When the band of the Si-O stretch of O bonded to Hf and Si (mixed with the bend of OH bonded to Hf and Si; one mode per cell) at the reacting site after the step O-HfCl3* + N2H4 → O-HfCl2(NHNH2)* + HCl (earlier: HfCl4 binds at O-H and loses Cl as HCl) on α-cristobalite SiO2(101) with 4.9 single silanols per nm² (1.6 nm² cell) is calculated with r2SCAN+rVV10 (remark: the product may have lower forms), the mean bond length ⟨r⟩ of the stretching bonds is 1.609 Å, the bond-projected interatomic force constant in Cartesian coordinates is 25.6 eV/Å² and the band composition (share of the assigned motion) is 38 %.

When a bilayer of α-In2Se3 (fourfold side down) on α-In2Se3 (fourfold side up) in AcBbA BcCaB stacking (under a vertical pressure of 0.5 GPa, sites lettered from the bottom, anions in capitals) is calculated with rev-vdW-DF2 with spin-orbit coupling (remark: not checked against measurements; a layer's own planes slip at some shifts, so it may keep its form only by symmetry), the VB edge position at Γ relative to E_vac on the upper side is -6.437 eV, the projected weight of the highest-energy valence band state on layer 1 from the bottom is 1 %, the projected weight of the highest-energy valence band state on layer 2 from the bottom is 99 %, the EC(Γ) − E_vac,top is -6.010 eV, the contribution of layer 1 from the bottom to the conduction band minimum is 48 % and the contribution of layer 2 from the bottom to the conduction band minimum is 52 %.

We ran r2SCAN on HSE06 geometries on a Ti_{Si} center in elemental silicon (charge -1, spin 1/2, about D2d symmetry, nucleus: Si with 4 Si at 2.35 to 2.36 Å, 5.95 Å from the atom with the most spin, mean of 4 alike) (remark: sensitive to the k-mesh) and found that its integrated spin magnetization in the atom's Voronoi volume is 0.000 electrons.

When the cleavage of the Si–N bond in the silicon nitride model cluster Si(NH2)3-NHSiH3 by aqueous OH⁻ in the presence of N(CH3)4⁺ (associative reaction path, 1 M etchant as a preformed complex, 3 added explicit waters) is calculated with ωB97M-V/SMD//B3LYP-D4 (remark: this method missed its lab check; in ωB97M-V/SMD it lies below a neighboring minimum, so is no barrier from that side), the TS3 free energy referenced to the free reactants (H transfer, 25 °C) is 62.5 kJ mol⁻¹ and the ΔG(TS4) vs. separated reactants (H transfer, 25 °C) is 60.9 kJ mol⁻¹.

We ran r²SCAN on an O vacancy close to the interface between Al2O3 and the cation-terminated (001) surface of In0.5Ga0.5As (0.8 Å into the amorphous Al2O3 from interface 2, the lower cation-terminated (001) face of In0.5Ga0.5As against Al2O3, at a site bonded to 1 Al + 1 Ga + 1 In) (remark: one site in one model; includes a wider rearrangement of the stack; a lower structure may be missing; the same calculation in HSE06 missed its lab check) and found that its effective correlation energy U_eff at charge state +1 is -0.47 eV.

When the band of the Si-H stretch of SiH bonded to Cl and two Ge (one mode per cell) at the reacting site before the step Cl* + H* → HCl(g) (with both atoms from the first of two neighbouring top atoms that aren't dimerised (SiH-Cl and SiH-H); each site atom also has an outer H) on otherwise H-covered Ge(001)-2×1, with its top layer of Si (2.6 nm² supercell) is calculated with rev-vdW-DF2 (remark: not checked against measurements), the IR intensity per cell with the field normal to the surface is 0.2 km/mol.

We ran HSE06-D3(BJ)//r2SCAN+rVV10 on the reaction [C4H10O3P]* + Mo(cht)(CO)3 → [C4H10O3P]Mo(cht)(CO)2* + CO (Mo(cht)(CO)3 = tricarbonyl(cycloheptatriene)molybdenum) at a full inhibitor layer of butylphosphonic acid (bound by BuPO3H2 + OH* → PC4H10O3* + H2O; 5.4 per nm²) on amorphous Al2O3 with 7.2×10¹⁴ OH/cm² (1.11 nm² surface unit cell) (remark: not checked against measurements; one patch of a glass that a learned potential made; the reference layer relaxed to a lower form; the slab has a lower form) and found that its ΔE_rxn (separated reactants → adsorbed products) is 1.98 eV and its overall reaction energy, separated reactants to separated products is 2.01 eV.

When O at an interstitial site in amorphous In-Zn oxide (In:Zn = 1:2 at. ratio) (charge -2, as an oxide ion, with O bonded to Zn at 1.91 Å, Zn at 1.94 Å, Zn at 1.95 Å) is calculated with r²SCAN (remark: a learned potential made the glass; in a larger cell the conduction band may take its electrons), the highest harmonic LVM wavenumber of the defect in a rigid host is 541 cm^-1 and the Bader charge on that O atom is -1.29 e.

When Sr2Pt2Cd in Immm (r2SCAN structure, axes a < b < c) is calculated with HSE06, the a-axis ρ₀λ figure of merit in the constant-mean-free-path approximation is 13.1 ×10⁻¹⁶ Ω m², the (ρ₀λ)_b, constant mean free path is 15.1 ×10⁻¹⁶ Ω m², the ρλ along the c axis at constant λ is 23.6 ×10⁻¹⁶ Ω m² and the resistivity-mean free path product ρλ in the constant-λ approximation (from the orientationally averaged conductivity) is 16.2 ×10⁻¹⁶ Ω m².

We ran PBEsol + a wind-force scattering model on the vacancy-mediated Si self-diffusion jump in hafnium disilicide in Cmcm, orthorhombic (Si(4c) → Si(4c), d = 3.4 Å, jump vector (0, -0.2, -0.5) in units of a, b, c, shortest Si-Si distance 2.58 Å at the initial site and 2.39 Å at the final site, Si being the nearest neighbor at both) (remark: the same calculation in r2SCAN missed its lab check; its sign is often wrong in transition metals) and found that its wind effective charge–resistivity product K for current along the hop direction (negative if the atom is pushed with the electrons) is -47 μΩ cm.

We ran a collision-limit estimate on PBE0-D3(BJ) on the gas-phase reaction WO2 → WO + O (remark: not checked against measurements; spin-orbit coupling is treated only roughly; a ground state's spin is unsure) and found that its upper bound on log10(k∞/s⁻¹) at 200 °C is -55.5, its upper bound on log10(k∞/s⁻¹) at 300 °C is -42.9 and its upper bound on log10(k∞/s⁻¹) at 400 °C is -34.1.

We ran PBEsol on polar orthorhombic Hf0.5Zr0.5O2 doped with 6.25% Al (cation-site basis) with both compensating (1.56%) and uncompensated (1.56%) vacancies on the O sites (stress-free, Hf15Zr15Al2O62 SQS supercell, one configuration) (remark: not checked against measurements) and found that its εr^S (static, mean) is 25.8, its one third of the trace of the optical dielectric tensor is 5.49, its static dielectric tensor component ε11 at fixed strain, with 1 along the long axis a is 22.0, its b-axis static k value at fixed strain is 26.8 and its static k value along the polar c axis at fixed strain is 28.5.

When the reaction Si2H6(g) + H* → SiH3* + SiH4(g) (exchange with a surface group; the two bonds swap partners) at a surface Ge atom next to Ge on hydrogen-terminated Si(001)-2×1 surface (surface cell area 2.36 nm²) is calculated with transition-state theory on ωB97M-V//r2SCAN+rVV10 with a CCSD(T) cluster correction (remark: not checked against measurements), the log₁₀ of the first-order rate constant for reaction from the adsorbed state, in s⁻¹, at 800 °C is 1.4 and the log₁₀ of the first-order rate constant for reaction from the adsorbed state, in s⁻¹, at 1000 °C is 3.3.

When the reaction W(CH3NCH2)(N(CH3)2)* → W(N(CH3)2)* + CH3NCH2* on Si-terminated tetragonal WSi2(112) is calculated with optB88-vdW//rev-vdW-DF2 (remark: this method puts whole depositions too far uphill; the surface itself rearranges), the energy change of the surface reaction, each species adsorbed on its own is 0.45 eV.

When Mg_Hf–V_O pair at the 180° (010) DW in polar o-phase Hf0.5Zr0.5O2 (Pca2_1) (with the tetragonal pattern reversed and the polar layers in register, which is locally Pbca, cations ordered in planes that alternate along c, charge 0, defect at (0, 0, 0) and (0.25, -0.25, 0.25) of the non-polar parent's cell, 3-fold O site, one defect per 53 Å² of wall) is calculated with HSE06 on r2SCAN+rVV10 geometries (remark: not checked against measurements), the binding energy of the defect to the domain wall, positive for attraction is 0.032 eV and the magnitude of the energy change of the defect from one domain to the other is 0.000 eV.

When the third transition state in the aqueous cleavage of the Ge-O bond of Ge(OH)3-OSi(OH)3 (a cluster model of SiGe's oxide) by acid hydrolysis with H3O⁺ (3 further explicit waters, etchant at 1 mol/L, associative path; at this point: Ge-O breaks and H transfer) is calculated with B3LYP-D4/C-PCM, the Ge–O(leaving group) distance is 2.428 Å and the unsigned wavenumber of the imaginary mode is 172 cm^-1.

When silicon atoms randomly occupying hafnium lattice sites in hafnium mononitride in Fm-3m, cubic (concentration 12% on the hafnium sublattice, 5.8 per 100 sites overall) is calculated with LDA on PBEsol geometries, the Fermi-level DOS per atom is 0.30 states/(eV atom).

When the Σ9(221)[1-10] STGB in an fcc silver bicrystal is calculated with r²SCAN, the shortest silver-silver distance is 2.72 Å.

We ran HISS on a Pt_{Si} center in 4H-carborundum (Si(h) site, total magnetization 3 μ_B (q = -1) and 2 μ_B (q = -2)) (remark: such values missed their lab check) and found that its relaxation energy in charge state -1, from the equilibrium geometry of charge state -2 is 0.28 eV, its electron–phonon coupling strength (Huang–Rhys factor) in charge state -1, from the geometry of charge state -2 is 4.4, its effective phonon energy at charge -1, -1/-2 configuration coordinate is 53 meV, its relaxation energy in charge state -2, from the equilibrium geometry of charge state -1 is 0.28 eV, its electron–phonon coupling strength (Huang–Rhys factor) in charge state -2, from the geometry of charge state -1 is 4.4 and its effective phonon energy at charge -2, -1/-2 configuration coordinate is 54 meV.

We ran ωB97M-V/SMD//B3LYP-D4 on the second transition structure along the aqueous reaction pathway for F⁻-mediated Si–O scission in SiO2 modeled as a Si(OH)3-OSi(OH)F2 cluster (3 further explicit waters, etchant at 1 mol/L, associative path; at this point: Si-O breaks) and found that its Wiberg bond index (WBI) for the Si-O bond to the departing group is 0.21, its intrinsic atomic orbital (IAO) charge on the Si center is 1.95 e and its q_IAO(leaving O) is -1.06 e.

We ran r²SCAN on P at the Σ9 (114)[1-10] symmetric tilt grain boundary in fcc Ir (substituting on the most compressed Ir site, one solute atom per 1.25 nm²) (remark: this method missed its lab check) and found that its solute segregation energy, referenced to a substitutional site in bulk Ir (negative values favour segregation) is -0.69 eV.

We ran r2SCAN+rVV10 on the reaction Ru(EtCp)2 → C14H17Ru* + H* (by C-H scission; Ru(EtCp)2 = bis(ethylcyclopentadienyl)ruthenium) at a full inhibitor layer of ethanol (bound by EtOH → C2H5O* + ½ H2; 5.9 per nm²) on clean (110) facet of Mo (1.54 nm² surface unit cell) (remark: an unconfirmed saddle) and found that its q_Bader of the reacting Mo atom at the transition state is 0.26 e, its q_Bader of the reacting C atom at the transition state is -0.23 e and its q_Bader of the reacting H atom at the transition state is -0.17 e.

When the reaction CCCC* → 2 C2* on Ni/Si-terminated NiSi(111) is calculated with harmonic transition-state theory on r2SCAN+rVV10//rev-vdW-DF2 (remark: the same calculation in rev-vdW-DF2 missed its lab check on barriers; the saddle has no imaginary mode on a rigid slab), the log10 of the forward rate constant in s⁻¹ at 200 °C is -2.6, the log10 of the forward rate constant in s⁻¹ at 300 °C is 0.3, the log10 of the forward rate constant in s⁻¹ at 400 °C is 2.3 and the log10 kb (s⁻¹ per site, unit coverages) at 300 °C is -2.5.

We ran ωB97M-V without VV10//ωB97X-D3(BJ) on gaseous NbF4 (name: niobium tetrafluoride) and found that its permanent dipole moment is 0.01 D.

When a Ti_{i} center in gallium(III) nitride (spin magnetic moments of 0 and 1 μB in charge states +4 and +3, respectively) is calculated with DD-r2SCAN (remark: an unsure charge correction; such values missed their lab check), the relaxation energy in charge state +4, from the equilibrium geometry of charge state +3 is 0.68 eV, the electron–phonon coupling strength (Huang–Rhys factor) in charge state +4, from the geometry of charge state +3 is 16, the effective phonon energy at charge +4, +4/+3 configuration coordinate is 38 meV, the relaxation energy in charge state +3, from the equilibrium geometry of charge state +4 is 0.78 eV, the electron–phonon coupling strength (Huang–Rhys factor) in charge state +3, from the geometry of charge state +4 is 18 and the effective phonon energy at charge +3, +4/+3 configuration coordinate is 38 meV.

We ran r2SCAN+rVV10 on Hf adatom on free-standing DV-graphene (as-landed position, N_sheet = 70 with PBC) and found that its work function of the face carrying the atom is 3.65 eV.

When the aqueous cleavage of the Si-O bond of Si(CH3)-O at a corner of the cage Si4O6, whose other corners bear H (a cluster model of a low-k organosilicate) by HF with H3O⁺ (associative reaction path, 1 M etchant as a preformed complex, 3 added explicit waters) is calculated with ωB97M-V/C-PCM//B3LYP-D4 (remark: this method missed its lab check; in ωB97M-V/SMD it lies below a neighboring minimum, so is no barrier from that side), the ΔG(separated reactants → TS1) for Si-F formation with 2 H transfers at 25 °C is 74.8 kJ mol⁻¹.

When a single N-for-O substitution in an amorphous oxide with cation composition In:Ga:Zn = 4:2:3 (charge +1, as N bonded to an O, with O bonded to Zn at 1.90 Å, Ga at 2.35 Å, In at 2.45 Å, and N bonded to Ga at 1.88 Å, Ga at 1.95 Å, In at 2.14 Å) is calculated with r²SCAN (remark: a learned potential made the glass), the interatomic distance of the O–N bond is 1.539 Å, the highest harmonic LVM wavenumber of the defect in a rigid host is 798 cm^-1, the Bader charge on that O atom is -0.85 e and the Bader charge on that N atom is -0.99 e.

We ran r2SCAN + spin-orbit coupling + Boltzmann transport with a constant mean free path on B33 ZrPd (r2SCAN-optimized geometry with lattice parameters a < c < b) (remark: the same calculation in r2SCAN missed its lab check; the lattice has imaginary phonons at 295 K in one or more functionals) and found that its ordinary Hall coefficient R0 at 295 K in a weak field parallel to a (negative for electron-like carriers) is -3.98 ×10⁻¹⁰ m³/C, its ordinary Hall coefficient for B ∥ b and ωcτ ≪ 1 at 295 K (RH < 0 for electrons) is 1.07 ×10⁻¹⁰ m³/C, its initial slope dρ_H/dB of the ordinary Hall resistivity at 295 K for B ∥ c (negative if electron-like) is -3.53 ×10⁻¹⁰ m³/C and its directionally averaged low-field Hall coefficient R0 at T = 295 K is -2.15 ×10⁻¹⁰ m³/C.

When gaseous Mo(OH)2 (name: dihydroxomolybdenum) is calculated with ωB97M-V//ωB97X-D3(BJ), the Mo 5s contribution to the orbital from which the electron is removed in vertical ionisation is 46 %, the Mo 4d contribution to the orbital from which the electron is removed in vertical ionisation is 38 %, the O 2p contribution to the orbital from which the electron is removed in vertical ionisation is 9 %, the hole-orbital weight outside the occupied free-atom shells (vertical ionization) is 7 % and the RMS radius of the orbital vacated by vertical ionization is 1.6 Å.

When the reaction ScCpCl* → Sc(Cp)* + Cl* on Al/Sc-terminated Al3Sc(111) is calculated with r2SCAN+rVV10//rev-vdW-DF2 (remark: this method puts whole depositions too far uphill), the energy change of the surface reaction, each species adsorbed on its own is 0.74 eV.

When Ga-Sb bond breaking by acid hydrolysis (H3O⁺, aqueous) in the GaCl2(H2O)-SbH2 cluster model of GaSb (with 3 extra water molecules treated explicitly, 1 mol L⁻¹ etchant, via hydrolysis) is calculated with ωB97M-V/SMD//B3LYP-D4 (remark: this method missed its lab check; the metal has fewer neighbors than in many solids, so may react far more easily than its film; the metal may hold too few waters; ωB97M-V's barriers on metals are below measured ones), the gas-phase electronic energy component of the Gibbs free energy of activation at 25 °C is 32.1 kJ mol⁻¹, the implicit solvation contribution to the free energy barrier at 25 °C is 3.2 kJ mol⁻¹, the ZPE correction to the activation free energy at 25 °C is -2.8 kJ mol⁻¹, the thermal enthalpy part of the Gibbs energy barrier at 25 °C is -3.8 kJ mol⁻¹ and the contribution of the entropy of activation to ΔG‡ at 25 °C (−TΔS‡) is 62.1 kJ mol⁻¹.